Computed values

[RPBE//r²SCAN+rVV10] amorphous SiO2 with a surface OH density of 4.1 nm⁻², reaction (O)2Zr(NMe2)2* + H2O → (O)2Zr(NMe2)(OH)* + HNMe2 (co-reactant's ligand exchange; following O-H* + Zr(NMe2)4 → O-Zr(NMe2)3* + HNMe2 and then O-H* + O-Zr(NMe2)3* → (O)2Zr(NMe2)2* + HNMe2; the grafted Zr is bonded to two O and one OH of the surface), calculated in a cell of 1.45 square nanometers (remark: not checked against measurements; includes a rearrangement of the surface; one patch of a glass that a learned potential made): binding energy of the reactant to the surface (negative if bound) = -0.45 eV
[rev-vdW-DF2] COOH* → CO2* + H* on θ-CuAl2(101) (Al/Cu-terminated) (remark: this method missed its lab check): ETS − EIS, with the adsorbed reactant as initial state = 0.88 eV
[DFT (r2SCAN)] HfO2(-111) (monoclinic), bare then modified, O ⟶ 2 Br at 3.1 nm⁻², recoil ejection of HfBr2 from the surface, outward normal recoil on the HfBr2 moiety as a whole, bridging ligands shared with neighbours included, surface coordination 4 Hf-O/3 Br-Hf, Hf 2.50 Å down from the highest atom, 1.31 nm² surface cell, 0 K: mean partial charge from Bader analysis on the oxygen attached to it before momentum transfer = -1.30 e
[harmonic transition-state theory on optB88-vdW//rev-vdW-DF2] reaction NiCp(NO)* → Ni(NO)* + (Cp)* on Al-terminated NiAl(100) (remark: the same calculation in rev-vdW-DF2 missed its lab check on barriers; an adsorbate's ring lies on the surface, and has nearly left its metal; it probably has a faster way to split; no saddle, and the path may rise further): log₁₀ of the forward rate constant kf (s⁻¹) at 200 °C = 10.6, log₁₀ of the forward rate constant kf (s⁻¹) at 300 °C = 11.0, log₁₀ of the forward rate constant kf (s⁻¹) at 400 °C = 11.3